{"compound": "RbNa4CuO2Se", "space_group": "P4/mmm", "method": "r2SCAN+D3(BJ)", "ΔE_f [eV per atom]": -1.2}